Calculated properties

alpha-quartz silica, Vac_Si-Zr_Si, total magnetic moment 0 μB for q = 0 and 1 μB for q = -1
functional: r2SCAN meta-GGA
remark: a lower electronic state was found; such values missed their lab check
structural relaxation energy of the q = 0 state from the atomic positions of the q = -1 state: 1.59 eV
structural relaxation energy of the q = -1 state from the atomic positions of the q = 0 state: 4.33 eV

α-alumina (R-3c, rhombohedral), W_Al defect, total magnetic moment 2 μB for q = -1 and 1 μB for q = -2
functional: r2SCAN meta-GGA
remark: one charge is never the lowest (negative U); one charge would lose its carrier to a band; a lower state was found; such values missed their lab check
structural relaxation energy of the q = -1 state from the atomic positions of the q = -2 state: 2.52 eV
Huang–Rhys factor S for relaxation in charge state -1 from the geometry of charge state -2: 67
1D effective phonon energy ħΩ, charge -1, -1/-2 CCD: 34 meV
1D effective phonon energy ħΩ, charge -2, -1/-2 CCD: 31 meV